harmonic transition-state theory on rev-vdW-DF2 predicts that the reaction NH3* + Cl* → NH2* + HCl* on Mo(110) precovered with 5.3 Cl per nm² (1.12 nm² cell) (remark: this method missed its lab check on clean surfaces' barriers; an adsorbed state may be short-lived) has a log10 of the site-normalized backward rate constant in s⁻¹ at unit coverages, 300 °C of 11.0.